DFT results

La4Si3 (I4/mmm, No. 139) | r²SCAN | volume per atom 33 Å^3/atom